First-principles data

According to DD-r2SCAN, an O_C-Va_C pair in 4H-SiC (on the hexagonal site of C and the quasi-cubic site of C, net spin 0 μB at charge 0 and 1 μB at charge -1, in a metastable form at charge 0) (remark: such values missed their lab check) has a PL band width W(0 K) for hole capture by the -1 state of 0.39 eV.